DFT results

a single Al adatom on Al(111) with Zr in a quarter of its top layer | RPBE (remark: the same calculation in r2SCAN+rVV10 missed its lab check on metal adatoms; the added element's arrangement is assumed) | adsorption energy relative to the free atom (negative = bound): -2.340 eV